Calculated properties

formula  system  theory  remark  result
amorphous SiO2 with 4.1 OH per nm²  reaction OH* + CF3COOH → O2CCF3* + H2O, 1.45 nm² cell  HSE06-D3(BJ)//r2SCAN+rVV10  r2SCAN+rVV10 missed its lab check on barriers; one patch of a glass that a learned potential made; the slab has a lower form  activation barrier (from the adsorbed state) 1.17 eV; transition-state energy (relative to the separated reactants) 0.19 eV
Si(100)-(2×1), with one H on each dimer atom  reaction Si-H* + MoO2Cl2 → Si-Cl* + MoHO2Cl (ligand's swap with surface hydrogen), 1.18 nm² cell  HSE06-D3(BJ)//r2SCAN+rVV10  not checked against measurements  activation barrier (from the adsorbed state) 0.95 eV; transition-state energy (relative to the separated reactants) 0.31 eV; reverse barrier (from the adsorbed products) 0.56 eV; overall barrier (largest rise from any state to a later one, desorption included) 1.05 eV